Crystal & Case & Method & Mean length of the stretching bonds [Å] \\
\hline
α-cristobalite SiO2(101) with 4.9 single silanols per nm² & band of the O-H stretch of hydrogen-bonded OH bonded to Hf and Si (one mode per cell) at the reacting site before the step O-HfCl3* + NH3 → O-HfCl2(NH2)* + HCl (earlier: HfCl4 binds at O-H and loses Cl as HCl), 1.6 nm² cell & rev-vdW-DF2 & 0.990 \\